Q: What does MS-PBEl give for In7Sb2 (P-31m)?
A: The formation energy is 0.04 eV/atom.

Task: estimate the hybrid DFT (HSE06) result for CuKMgSe2 (P2/c, No. 13) (remark: doubtful: it includes the strain energy of another functional's geometry).
Answer: formation energy -1.07 eV/atom